Computed values

4H-carborundum, H–N complex (H(i)–N(i)), 4H polytype, charge +1, spin 1/2, about Cs symmetry, nucleus: C with 4 Si at 1.84 to 1.91 Å, 2.7 Å from the atom with the most spin, mean of 2 alike
functional: r2SCAN on HSE06 geometries
remark: in a test radical the isotropic part was over 25% off the all-electron value
isotropic ¹³C hyperfine coupling a: 16.6 MHz
axial ¹³C hyperfine coupling b (A∥ = a + 2b): 3.44 MHz

C (Fd-3m), Cu on C's site, charge +1, spin 1, about C3v symmetry, nucleus: C with 4 C at 1.52 to 1.55 Å, 3.92 Å from the atom with the most spin, mean of 6 alike
functional: PBEsol on HSE06 geometries
isotropic ¹³C hyperfine coupling a: 11.1 MHz
axial ¹³C hyperfine coupling b (A∥ = a + 2b): 2.34 MHz
net spin on the atom (in its Voronoi cell): 0.034 electrons